DFT (r2SCAN) gives ZnGeAs2 in Pmc21, #26 a shear modulus of 43 GPa and a Young's modulus (Y) of 106 GPa.
DFT (r2SCAN) predicts that the Ta3CoGe2C(110) surface in Fd-3m, #227 has a specific surface energy of 1.93 J/m².
DFT (r2SCAN) predicts that BaPbS2 in P21/c, #14 has a shear modulus of 15 GPa and a Young's modulus (Y) of 40 GPa.
DFT (r2SCAN) predicts that MgRh2IrGaGe in Pnma, #62 has a formation energy per atom of -0.58 eV per atom.
DFT (r2SCAN) predicts that MnPdGe in P-62m, #189 has a calculated energy gap of 0.00 eV.
r2SCAN+rVV10 gives K3Mn2H2F5 in Immm a formation energy per atom of -2.24 eV per atom.
DFT (r2SCAN) gives Ti4Ru3 in R-3, #148 a ρ_calc of 7.97 g/cc, a ΔE vs. competing phases of 25 meV atom⁻¹, a cohesive energy of 6.08 eV per atom and a Fermi-level density of states of 0.35 per eV per atom.
DFT (r2SCAN) predicts that the (10-1) surface of Ca2PaN3 in C2/m has a specific surface energy of 0.90 J/m².
r2SCAN+rVV10 gives K2CaSnSe4 in I-42m, #121 a magnetic moment per atom of 0.00 μB per atom.
DFT (r2SCAN) gives FeNi12Ga2Sb in I4/mmm a shear modulus of 91 GPa and a Young's modulus (Y) of 236 GPa.
r2SCAN, against HSE06's band edges predicts that a Cu interstitial in PtGe2O6 in P21/c, #14 has a donor CTL below the CB minimum of 0.69 eV, a trap depth of the deepest defect level, relative to the nearest band edge of 1.62 eV and an EA − EV of 2.97 eV.
DFT (r2SCAN) predicts that the NaTi2O3(01-12) surface in P-3m1, #164 has a workfunction of 1.71 eV.
DFT (r2SCAN) gives InSi54As18 in P-3m1, #164 an area fraction of the dominant facet family in the Wulff shape of 92 % and an elongation of the equilibrium crystal shape of 1.
a fit to the RPA's screening (on r2SCAN's bands) gives chalcopyrite LiAlTe2 an inverse screening length of 1.11 Å⁻¹.
hybrid DFT (HSE06) gives Tm3BO6 in Cmc21, #36 (remark: 4f levels left out) a calculated direct gap Eg^dir of 6.45 eV and a calculated band gap including spin-orbit coupling of 6.35 eV.
DFT (r2SCAN) gives InGaO3 in R3m a bulk modulus B of 197 GPa.
DFT (PBEsol) gives Zr2Ni3Ga in P63/mmc, #194 a ρ_calc of 8.38 g/cc, a ΔE vs. competing phases of 42 meV atom⁻¹ and a Fermi-level density of states of 0.80 per eV per atom.
r2SCAN+rVV10 gives ErNb4Se8 in P63/mmc, #194 a shear modulus of 44 GPa and a Young's modulus (Y) of 108 GPa.
DFT (r2SCAN) gives RuGe2 in C2/m, #12 a magnetic moment per atom of 0.00 μB per atom.
DFT (r2SCAN) predicts that Ce2Si2S7 in P-1 has a ρ_calc of 3.73 g/cc, a ΔE vs. competing phases of 40 meV atom⁻¹ and a cohesive energy of 4.97 eV per atom.
the study of adsorption in HSE06+D4 (starting from r2SCAN's structures) predicts that the Ba2PdO3(001) surface in Immm, #71 (slab: large) has an energy of adsorption of CO from the D4-corrected HSE06 hybrid functional of -0.67 eV.
r2SCAN+rVV10 gives Ta6SeS2 in Pmmn, #59 a ρ_calc of 12.84 g/cc, a cohesive energy of 7.18 eV per atom and a Fermi-level density of states of 0.553 per eV per atom.
DFT (PBEsol) gives Ti2GaAl4Ge in C2/m, #12 a volume per atom of 15.4 A^3/atom.
DFT (r2SCAN) predicts that Ho2ScRu2Si3 in Amm2, #38 has a bulk modulus B of 123 GPa.